First-principles data

* Cs3PbPu2O9 in #8: HSE06 computed band gap 2.09 eV
* Ag3CuSe2 in #214: HSE06 computed band gap 0.56 eV